DFT results

Al on Ta's site (0.3 Å outside the electrode's outer plane; nearest its centre are Al at 0.0 Å, O at 1.8 Å and N at 1.8 Å) in a stack of amorphous Al2O3 between TaN(001) electrodes with 4.8 more O per nm² was studied in PBEsol on r2SCAN geometries (remark: atoms' shifts narrowly missed their lab check; one small model of the interface; the stack has a lower, rebuilt form), where its initial-state Ta 4f binding energy shift due to the defect, for a single atom 2.9 Å from the defect centre equals 0.08 eV, its initial-state Al 2p binding energy shift due to the defect, for a single atom 3.0 Å from the defect centre equals 0.12 eV, its defect-induced initial-state Ta 4f binding-energy shift for one atom 3.1 Å from the defect center (3rd highest value among 3 site types at that distance) equals -0.28 eV, its defect-induced Ta 4f core-level binding energy shift (initial-state approximation, single atom at 3.1 Å from the defect centre, 2nd highest in value of 3 groups there) equals 0.04 eV, its initial-state Ta 4f core-level shift (CLS) in binding energy due to the defect for a single atom at 3.1 Å from its centre (highest in value of 3 inequivalent sites there) equals 0.26 eV and its initial-state O 1s binding energy shift due to the defect, for a single atom 3.1 Å from the defect centre equals -0.16 eV.